DFT results

At the transition-state theory with Eckart tunneling on PBE0-D3(BJ)//ωB97X-D3(BJ) level, the formation of Ta(CH2)(CH3)2Cl2 and OH from Ta(CH3)3Cl2 and a free O atom via gas-phase abstraction (remark: not checked against measurements; in ωB97M-V at 300 °C it's limited by collisions, so only an upper bound; overstated, as the saddle lies below the reactants; the pair may be trapped as a complex) shows a base-10 logarithm of the limiting high-pressure rate constant k∞ in cm³ molecule⁻¹ s⁻¹ at 100 °C of -9.2, a base-10 logarithm of the limiting high-pressure rate constant k∞ in cm³ molecule⁻¹ s⁻¹ at 200 °C of -9.2, a base-10 logarithm of the limiting high-pressure rate constant k∞ in cm³ molecule⁻¹ s⁻¹ at 300 °C of -9.2 and a base-10 logarithm of the limiting high-pressure rate constant k∞ in cm³ molecule⁻¹ s⁻¹ at 400 °C of -9.1.
At the r2SCAN level, a regular In-O bond near the interface of Al2O3 on In-terminated InP(001) (0.5 Å into the amorphous Al2O3 from interface 1, the upper cation-terminated (001) face of InP against Al2O3, total charge 0, reaction: In-O + H2 → In-H + H-O) (remark: one path at one site in one model; the bonds that change differ from those named; may include a change elsewhere in the stack; only H's modes are counted; not checked against measurements) shows a zero-point energy of the transition state minus that of the reactant state, with hydrogen of -0.053 eV, a zero-point energy contribution to the forward reaction barrier for deuterium of -0.037 eV, a change in reverse barrier height due to zero-point energy, H case of -0.106 eV, a ZPE(transition state) − ZPE(final state) for deuterium of -0.075 eV, a zero-point vibrational energy (ZPVE) correction to the energy of reaction, with H of 0.054 eV and a ZPE correction to the reaction energy (D) of 0.038 eV.
At the r2SCAN+rVV10 level, a surface Pt atom (bonded to 9 Pt, and to N of the adsorbate; 0.1 Å above the adsorbate-free surface's top heavy atom; one of 2 alike) beside the adsorbed product of the step NH3 → NH2* + H* (NH3 dissociates at a bond to H) on pristine Pt(111) (coverage 0.94 × 10¹⁴ cm⁻²) (remark: the program warned about the relaxation's electronic state; the product may have lower forms) shows a shortest Pt–Pt bond length of 2.75 angstrom, a length of the longest platinum–platinum bond of 2.90 angstrom and a d(Pt–N_ads) of 2.06 angstrom.
At the r2SCAN+rVV10 level, a surface Co atom (bonded to 9 Co, and to O and C of the adsorbate; 0.1 Å above the adsorbate-free surface's top heavy atom) beside the adsorbed product of the step OMe* → O* + CH3* (earlier: OMe is adsorbed alone) on pristine Co(0001) (coverage 1.19 × 10¹⁴ cm⁻²) (remark: the product may have lower forms) shows a shortest Co–Co bond length of 2.41 angstrom, a length of the longest cobalt–cobalt bond of 2.54 angstrom, a d(Co–O_ads) of 1.93 angstrom and a d(Co–C_ads) of 2.25 angstrom.
According to optB88-vdW//rev-vdW-DF2, the reaction CH* → C* + H* on Ir(111) precovered with 3.9 N per nm² (1.03 nm² cell) (remark: not checked against measurements) has a surface reaction energy ΔE, each adsorbate in its own cell of 0.75 eV.
According to r2SCAN-D4//ωB97X-D3(BJ), the reactant complex of the gas-phase oxidative addition Ru(CO)4 + HBr → RuHBr(CO)4 (singlet) (remark: not checked against measurements) has an enthalpy relative to the separated reactants at 298 K of -31.2 kJ/mol.
At the PBEsol on r2SCAN geometries level, Zn migration by the vacancy mechanism in IrSi in Pnma (on Si's site, paired with a vacancy of Si, axes b < a < c) (remark: the same calculation in r2SCAN missed its lab check) shows an Ea for diffusion at constant cv of 0.84 eV.
According to RPBE//r2SCAN+rVV10, the reaction Al(CH3)2* → AlCH3* + CH3* (decomposition of an adsorbed fragment; the group's CH3 moves to a surface Al atom that is bonded to its site, and its Al atom bonds to a surface As atom that is two bonds from its site) at two bonded surface atoms (Al-CH3 and As-Al(CH3)2) on otherwise uncovered (110) surface of AlAs (1.36 nm² surface cell) (remark: not checked against measurements; the surface rearranged as it relaxed) has a reaction energy ΔE of -0.14 eV and a reaction energy into the product at the optimal site identified of -0.11 eV.
According to transition-state theory on rev-vdW-DF2 with r2SCAN+rVV10's prefactor, a single Bi adatom on monolayer 1T-PtSe2 (remark: the same calculation in r2SCAN+rVV10 missed its lab check on barriers; assumes that the spin changes freely along the path) has a surface-diffusion hop rate per path, lowest-barrier direction, 25 °C of 2.6e+10 s⁻¹ and a surface-diffusion hop rate per path, lowest-barrier direction, 100 °C of 6.7e+10 s⁻¹.
At the r2SCAN on HSE06 geometries level, a defect pair of interstitial Li and a Mn atom occupying a Ga lattice site in GaN (charge 0, spin 5/2, about Cs symmetry, nucleus: Ga with 4 N at 1.90 to 1.96 Å, 3.09 Å from the atom with the most spin, mean of 2 alike) shows a CQ(⁶⁹Ga) of -10.0 MHz and a N↑ − N↓ in the atom's Voronoi cell of 0.014 electrons.
According to PBEsol on HSE06 geometries, a defect pair of an Al vacancy and a Hf atom occupying an Al lattice site in corundum (Al2O3) (charge +2, spin 2, about C1 symmetry, nucleus: Hf with 6 O at 1.93 to 2.22 Å, part of the defect, 4.4 Å from the atom with the most spin) (remark: the ground state is unsure) has a N↑ − N↓ in the atom's Voronoi cell of -0.001 electrons.
According to rev-vdW-DF2 on r2SCAN+rVV10 geometries, the reaction Si-C + HCl → Si-Cl + H-C of one molecule with one Si-C bond in amorphous Si40O40N18C10H14 cell representing SiOCN with 11 at.% H (at a representative 1.88 Å bond, Si site with 2 O, 1 N and 1 C, departing C bonded to 4 Si at 105°, 111° and 122° to the bond) (remark: not checked against measurements; the glass is a bond-switching model) has an encounter complex energy relative to the infinitely separated molecule and glass of -0.43 eV.
According to harmonic transition-state theory on r2SCAN+rVV10//rev-vdW-DF2, the elementary step Si3H8* → SiH3SiH2SiH2* + H* on the Si termination of tetragonal MoSi2(112) at 6.5 nm⁻² Br precoverage (surface cell area 1.24 nm²) (remark: the same calculation in rev-vdW-DF2 missed its lab check on clean surfaces' barriers; the layer has a lower arrangement that the search missed; the surface itself rearranges; the layer rearranges into a higher form than its reference, and a lower one may exist) has a log10 of the reactive sticking probability at 300 °C, assuming no blocking by the layer of -10.2.
At the rev-vdW-DF2 level, SiHCl3 on acac-precovered (3.4 nm⁻²) Si-terminated CoSi2(111) (1.49 nm² cell, acac: acetylacetonate) (remark: this method missed its lab check on clean surfaces; the layer rearranges into a lower form than its reference; the layer has a lower arrangement that the search missed) shows an adsorbate binding energy (negative = attractive) of -0.32 eV.
According to HSE06, Zn on Ga's site next to interstitial H in β-Ga2O3 in C2/m (on the Ga site with 4 O neighbours at a mean 1.84 Å, net spin 1 μB at charge +1 and 0 μB at charge 0) has a total mass-weighted distortion ΔQ (+1/0) of 2.43 amu^½ Å and a maximum atomic displacement between charge states +1 and 0 of 0.24 angstrom.
According to PBEsol + non-self-consistent spin-orbit coupling on rescaled r2SCAN geometries, an isolated [10-10] wire in vacuum, 0.58 nm in diameter, of hexagonal TaSi2 in No. 180 (periodic Ta5Si10 cell of 15 atoms, current parallel to the wire, at 300 K) (remark: not checked against measurements; partly reconstructed from the ideal cut) has a ballistic Landauer conductance of 1.75 G₀, a conductance per unit cross-section in the ballistic limit of 0.521 ×10¹⁵ S/m², a conductance per unit cross section relative to bulk in the ballistic limit of 1.45 and an electrical conductivity normalized to the bulk value for the same constant relaxation time of 1.73.